Calculated properties

HSE06 run on Y2Ni2Te [P-6m2], neutral Ni vacancy (site 1 of 2), 35-atom cell finished: DOS near E_F (about ±0.4 eV) = 0.586 states/eV per atom
PBEsol run on K2NaIrH6 [Fm-3m] finished: V/N = 13 Å3/atom
HSE06 run on Sc4PdAu2Ga [R-3m], neutral Pd_Sc defect (14-fold site), 32-atom cell, chemical potentials of the pure elements (remark: doubtful: it includes the strain energy of another functional's geometry) finished: energy of formation = 0.1 eV
HSE06 run on AgTlI2 [I4/mcm], (100) slab, 4.1-Å-thick slab finished: electron affinity (EA) = 3.3 eV
r2SCAN run on MnFe8Pt2Pd [Pm], neutral N_i defect, 24-atom cell, chemical potentials of the pure elements (remark: not the ground state; doubtful: it includes the strain energy of another functional's geometry) finished: energy of formation = 0.1 eV
vdW-DF2 run on Ir3Si [I4/mcm], (101) slab, 8.7-Å-thick slab finished: DOS near E_F (about ±0.2 eV) = 0.806 states/eV per atom
HSE06 run on hexagonal ZrO [P-62m], Y substituting for Zr (6-fold site), 1 in 18 finished: DOS near E_F (about ±0.4 eV) = 0.112 states/eV per atom
HSE06 run on plutonium [Fddd], (010) slab, 9.7-Å-thick slab finished: calculated band-gap energy = 0.0 eV; vs measured: bulk Pu (γ, orthorhombic, Fddd): band gap 0 eV (metallic, no gap)
MS-PBEl run on europium [P63/mmc] finished: net magnetization = 8.1 μB/atom
PET-OMat-S+D3(BJ) (machine-learned potential) run on BaSr3Zr2S4Te4 [Amm2] finished: maximum phonon frequency at Γ (simulation cell) = 446.1 cm⁻¹
HSE06 run on ZnSeF [C2], (100) slab, 13.6-Å-thick slab finished: γ_surf = 0.3 J/m²
MACE-MPA-0 (machine-learned potential) run on MoCrC2 [P-3m1], neutral V_C defect (site 1 of 2), 32-atom cell, chemical potentials of the pure elements finished: energy of formation = 0.0 eV
vdW-DF2 run on V2OH2F2 [C2/c] (remark: doubtful: it includes the strain energy of another functional's geometry) finished: ΔE_mix vs. C2/c V2OF4 and C2/c V2OH4 = -9.451 meV atom⁻¹
HSEsol run on Zr2PtSi2Ge [Pmn21], (100) surface, 6.0 Å film (remark: doubtful: it includes the strain energy of another functional's geometry) finished: γ_surf = 1.8 J/m²
HSE06 run on PbSnPo2 [R-3m] finished: calculated E_g^dir = 0.246 eV
HSE12 run on CuPdBiSe3 [P212121], (001) slab, 13.3-Å-thick slab (remark: doubtful: it includes the strain energy of another functional's geometry) finished: γ_surf = 0.2 J/m²